Simulation summary

RhO(EtCp) adsorbed on Rh(100); rev-vdW-DF2 (remark: a bond is so stretched that an adsorbate may be little more than its pieces); d_Rh–O of the adsorbed species: 1.85 Å